DFT results

Compound & System & Method & net atomic charge of ruthenium in the Hirshfeld scheme [e] & Hirshfeld charge on the vinyltrimethylsilane ligand [e] & Minimum Hirshfeld charge on a single CO ligand [e] & Hirshfeld charge of the most positive CO ligand [e] & Hirshfeld atomic spin population of ruthenium & Hirshfeld spin population on the vinyltrimethylsilane ligand \\
\hline
gaseous Ru(vtms)(CO)4⁺ & doublet, cation of: tetracarbonyl(vinyltrimethylsilane)ruthenium & ωB97X-D3(BJ) & 0.34 & 0.26 & 0.09 & 0.12 & 0.61 & 0.13 \\